Computed values

We ran r2SCAN-D4/SMD//B3LYP-D4 on NH₄⁺-assisted cleavage by F⁻ of the Si–O bond in a Si(OSiH₃)₃-OH cluster representing SiO₂ in water (3 extra explicit H2O, [preassociated etchant] = 1 M, associative mechanism) (remark: this method missed its lab check; in ωB97M-V/SMD it lies below a neighboring minimum, so is no barrier from that side; a structure keeps a stray imaginary mode) and found that its G(TS2) − G(separated reactants) for H transfer at 25 °C is 37.8 kJ mol⁻¹. We ran ωB97M-V//ωB97X-D3(BJ) on the gas-phase dissociation MoCl(NMe2)⁺ → Mo(NMe2)⁺ + Cl (remark: not checked against measurements) and found that its reaction energy for dissociation at 0 K is 3.82 eV. When the gas-phase reaction Mg(NMe2)2 → Mg(NMe2) + NMe2 is calculated with CCSD(T)//PBE0-D3(BJ) (remark: not checked against measurements), the bond dissociation enthalpy (BDE) at 298 K is 285.7 kJ mol⁻¹. We ran r2SCAN+rVV10 on substitutional defect (N₂)_S in an unsupported 2H-WS₂ monolayer (remark: the same atoms are lower as another defect; a lower bound, as the guest's own compounds aren't counted; not checked against measurements) and found that its formation energy of the neutral defect under W-rich conditions, with μ_N referenced to N₂ gas is 2.06 eV and its formation energy of the neutral defect under S-rich conditions, with μ_N referenced to N₂ gas is 3.34 eV. We ran ωB97X-D3(BJ) on gaseous NHCl2 (name: dichloroamine) and found that its ZPE is 0.474 eV. We ran ωB97M(2)//PBE0-D3(BJ) on the gas-phase reaction SbI3 + H2O → SbI2(OH) + HI (remark: not checked against measurements; the barrier from the reactants' complex may be much higher) and found that its ΔH^‡ at 298 K for one step, referenced to isolated reactants is 65.3 kJ mol⁻¹. We ran transition-state theory with Eckart tunneling on PBE0-D3(BJ)//ωB97X-D3(BJ) on the bimolecular gas-phase addition step HCl + MoO₂I₂ → MoO(OH)ClI₂ (remark: not checked against measurements; part of the path wasn't followed, so the barrier may be higher; may be far slower at low pressure) and found that its log10 k at 100 °C (high-pressure limit, k in cm³ molecule⁻¹ s⁻¹) is -20.0, its log10 k at 200 °C (high-pressure limit, k in cm³ molecule⁻¹ s⁻¹) is -18.6, its log10 k at 300 °C (high-pressure limit, k in cm³ molecule⁻¹ s⁻¹) is -17.7 and its log10 k at 400 °C (high-pressure limit, k in cm³ molecule⁻¹ s⁻¹) is -17.1. We ran optB88-vdW//rev-vdW-DF2 on the reaction dmbd* + O* → CH3C(CH)C(CH2)CH3* + OH* on Ru(10-15) (dmbd: 2,3-dimethylbutadiene) (remark: the same calculation in rev-vdW-DF2 missed its lab check) and found that its activation barrier from reactants adsorbed at infinite separation is 1.95 eV. When interstitial Al in Al3Nb [I4/mmm] (D022 structure) is calculated with RPBE + dilute-defect thermodynamics (remark: not checked against measurements; a host atom left its site as it relaxed; may not be converged with the cell's size), the effective energy of formation of the defect at low temperature, stoichiometric crystal is 3.51 eV. We ran r2SCAN+rVV10//rev-vdW-DF2 on the reaction 2 NiCp(NO)(g) + SiCl4(g) + 8 H2(g) → Ni2Si(s) + 2 CpH(g) + 4 HCl(g) + 2 NH3(g) + 2 H2O(g) (remark: this method missed its lab check, putting depositions too far uphill) and found that its electronic contribution to the reaction energy is -5.72 eV, its reaction free energy at 200 °C with each gas at 1 bar is -4.77 eV, its reaction free energy at 300 °C with each gas at 1 bar is -4.79 eV and its reaction free energy at 400 °C with each gas at 1 bar is -4.79 eV. We ran harmonic transition-state theory on r2SCAN+rVV10//rev-vdW-DF2 on the surface reaction NH₂* + O* ⟶ NH* + OH* on the Mo(111) slab (remark: the same calculation in rev-vdW-DF2 missed its lab check on barriers) and found that its common logarithm of the rate constant of the forward reaction in s⁻¹ per site, at 200 °C and unit coverages is 5.3, its common logarithm of the rate constant of the forward reaction in s⁻¹ per site, at 300 °C and unit coverages is 6.6, its common logarithm of the rate constant of the forward reaction in s⁻¹ per site, at 400 °C and unit coverages is 7.5 and its 300 °C reverse rate constant per site at unit coverages, log10(k/s⁻¹) is 9.4. We ran HSE06 ΔSCF on r2SCAN+rVV10 geometries on a C atom (bonded to 3 H and N; one of 6 alike) of intact adsorbed HfCp(NMe2)3 on dried amorphous SiO2, with strained, exposed Si and 1.4 free OH per nm² (coverage 0.69 per nm²) (remark: not checked against measurements; one small patch, and a learned potential made the glass; the surface is metastable, as it has a lower form; partly dissociated, with a bond stretched by over 18%) and found that its ΔEB(C 1s) relative to C bound to one N and 3 H in gaseous (C5H5)Hf[N(CH3)2]3 is 0.89 eV.